Computed values

The reaction H2O(g) → OH* + H* (dissociative adsorption; OH goes to the Al atom and H to the N atom) at two top atoms that face each other across a trough (bare Al and bare N) on bare AlN(10-10) surface (1.23 nm² cell) was studied in r2SCAN+rVV10, where its length of the new O-Al bond in the product equals 1.75 Å and its length of the new H-N bond in the product equals 1.03 Å.
Within r2SCAN+rVV10//rev-vdW-DF2, the cyclo[CCCCCHCH](a) → CCCHCHCC(a) step on a Ti₅Si₃(0001) slab with mixed Si–Ti termination (remark: not checked against measurements; run without spin, with rev-vdW-DF2's change with spin added; the program warned about an electronic state) is found to have a reaction energy (each species adsorbed separately) of -0.56 eV.
Within a mean-field microkinetic model on rev-vdW-DF2 (worse than guessing on published processes), thermal ALD of CoSi2 on Co/Si-terminated CoSi2(110) from CoH(PF3)4, then SiH3N(CH3)2 (doses: 10 Pa for 2 s then 100 Pa for 10 s, with 5 s purges) (remark: this model missed its lab check; growth from the precursor alone may be false; some by-products' volatility is assumed; saturation is unsure, as dense layers rebuild the surface; no growth of CoSi2, with solid C favoured; that may be false, as this functional puts deposition too far uphill; not yet steady) is found to have a net Co growth per cycle (100 °C) of 0.00 atoms/nm² and a net Si growth per cycle (100 °C) of 0.0091 atoms/nm².
A substitutional Zn impurity paired with C at an interstitial site (Zn_Si–Cᵢ) in diamond cubic silicon (net spin 0 μB at charge 0 and 1 μB at charge -1, in a metastable form at charge 0) was studied in DFT-r2SCAN (remark: the same atoms are lower as another defect), where its mass-weighted displacement ΔQ between the charge states (0/-1) equals 0.76 amu^½ Å and its largest displacement of an atom between the charge states (0/-1) equals 0.09 Å.
Within r2SCAN+rVV10, Cl adsorbed on clean Ru(10-10), coverage 17.4 nm⁻² (0.92 nm² cell) (remark: a rebuilt layer, which a real surface needn't reach; its electronic state is in doubt; r2SCAN+rVV10's magnetism here may be an artefact) is found to have a mean Bader charge before the modification (lifted surface Ru bonded to 5 Cl of the added atoms) of -0.04 e and a mean Bader charge after the modification (lifted surface Ru bonded to 5 Cl of the added atoms) of 1.43 e.
The band of the bend of OH bonded to C and Hf (the lower in wavenumber of 2 such; one mode per cell) at the reacting site after the step O-HfCl3* + glycol → O-HfCl2(OCH2CH2OH)* + HCl (earlier: HfCl4 binds at O-H and loses Cl as HCl) on α-cristobalite SiO2(101) with 4.9 single silanols per nm² (1.6 nm² cell) was studied in rev-vdW-DF2 (remark: not checked against measurements; the product may have lower forms; less sure, as it couples to atoms that were held), where its infrared intensity (per cell, field normal to the surface) equals 0.4 km/mol.
Co diffusion via vacancies in zirconium disilicide (ZrSi₂) [Cmcm, #63] (on Si's site, paired with a vacancy of Si, axes c < a < b) was studied in optB86b-vdW on r2SCAN geometries (remark: not checked against measurements; activation energies built on it missed their lab check), where its migration barrier (along [001]) equals 2.00 eV, its upper bound on the migration barrier (within the (010) plane) equals 2.16 eV, its upper bound on the migration barrier (in all three dimensions) equals 2.39 eV and its top of the highest hop in which the guest moves (above the lowest guest-vacancy pair) equals 2.00 eV.
Interstitial N next to a vacancy of Al in Al3Ti [I4/mmm] (vacancy on the 4d Al site, D022 structure) was studied in LAK + defect scattering theory (remark: not checked against measurements), where its residual resistivity in the dilute limit (averaged over directions) equals 25.0 μΩ cm per at.%.
Within r2SCAN+rVV10 with HSE06 band edges, Co on As's site in monoclinic As2Se3 [P21/c] (on the 4e site with 3 Se neighbours at a mean 2.42 Å) (remark: this method missed its lab check on levels) is found to have a zero phonon line (electron capture at charge 0) of 1.30 eV, a relaxation energy (electron capture at charge 0) of 0.23 eV, a mean phonon energy (electron capture at charge 0) of 19 meV, a lower bound on the Huang Rhys factor (electron capture at charge 0) of 12.1, a classical barrier to nonradiative capture (electron capture at charge 0) of 1.21 eV and an emission width at 300 K (electron capture at charge 0) of 0.27 eV.
An O atom (bonded to 2 Ga and 1 Zn at 1.82 to 2.04 Å) in amorphous GaZnO_x (Ga/Zn = 2/1) (defect-free, quenched sample 7) was studied in LAK on r2SCAN geometries (remark: such values missed their lab check; a learned potential made the glass), where its quadrupole coupling C_Q of ¹⁷O equals 6.29 MHz.
Within DFT-r2SCAN, an O atom (bonded to 4 In; 3.31 Å from the defect) at interstitial H (charge -1; as a hydroxyl; nearest metals In at 2.5 Å, In at 2.6 Å, In at 2.6 Å, In at 2.7 Å and In at 3.0 Å) in In₂O₃ in the amorphous state (remark: such values missed their lab check; a learned potential made the glass; it may ionize in a larger cell; metals trap two of the electrons, and in HSE06 such forms are almost never as stable as charge +1; includes a lasting rearrangement of the glass) is found to have a quadrupole coupling C_Q of ¹⁷O of 3.03 MHz and a field-gradient asymmetry η of 0.78.
Within ωB97M-V/SMD//B3LYP-D4, the intermediate in the aqueous oxidation of the Si-C bond of Si(OH)2F-CH3 (a cluster model of a low-k organosilicate) by H2SO5 (3 further explicit waters, etchant at 1 mol/L, its parts already together, multistep oxidation; at this point: adduct) is found to have a Si-C Wiberg bond order (bond to the leaving group) of 0.79, an intrinsic atomic orbital charge on the central Si of 1.85 e and an intrinsic atomic orbital charge on the leaving C of -0.93 e.